Calculated properties

Lu₂Ni₁₄As₃ [#155] / r²SCAN / formation energy: -0.31 eV per atom
LiErO₂ [#141] / r²SCAN (remark: 4f moments left out) / net magnetic moment: 0.00 μB per atom
Tl₂MnGeTe₄ [#121] / r²SCAN / shear modulus: 12 GPa / Young's modulus: 30 GPa
CsB3O5 [Cc] / G0W0 with the Bethe-Salpeter equation (from r2SCAN) (remark: estimated for the indirect exciton, with the direct one at 7.27 eV) / calculated optical gap by G0W0 and the Bethe-Salpeter equation: 7.11 eV [experimental value: CsB3O5 (P212121): optical gap 7.42 eV (absorption edge)]
Cs₂KYBr₆ [#225] / G0W0 with the Bethe-Salpeter equation (from r2SCAN) / calculated optical gap by G0W0 and the Bethe-Salpeter equation: 5.74 eV / energy of the lowest direct exciton by G0W0 and the Bethe-Salpeter equation: 5.74 eV / calculated binding energy of the exciton that the optical gap counts: 1.42 eV
KCoAsO4 [P63] / r2SCAN+U / gain of a spin spiral over the lowest collinear order: 0.0 meV per magnetic atom / twist of the spin spiral: 0 ° per nm / angle from collinear of the spiral's nearest spins that turn: 0.00 °
NbIBr₃ [#8] / r2SCAN+rVV10 / volume: 30.8 Å³ per atom
CoMnO3 [R-3] / r²SCAN / volume: 9.5 Å³ per atom
Se₄S₅ [#5] / r2SCAN+rVV10 / calculated band gap: 1.59 eV
Mg₂FeO₄ [#15] / r2SCANh / band gap by r2SCANh: 2.02 eV / excess of the least direct gap over the band gap by r2SCANh: 0.11 eV
LaZrSn [#139] / r²SCAN / formation energy: -0.67 eV per atom
K3Mn2Cl7 [I4/mmm] / r2SCAN+U+rVV10 / net magnetic moment: 0.00 μB per atom